Q: What does HISS give for a (0 1 0) slab of monoclinic ordered In1.5Ga0.5NAs (Cm, monoclinic) (9.6 Å thick film) (remark: doubtful: it includes the strain energy of another functional's geometry)?
A: The surface energy is 0.62 J/m2.